Simulation summary

Task: estimate the DFT (r2SCAN) result for hydrogen interstitial (H_i) in a-InGaZnO<sub>4</sub> quenched at a rate of 270 K/ps (charge -1, with H bonded to Zn at 1.73 Å, In at 1.87 Å, and 2.46 Å from the nearest O) (remark: a learned potential made the glass; this method's wavenumbers just missed their lab check).
Answer: highest harmonic wavenumber of H 1567 cm-1 and Bader charge of H -0.47 e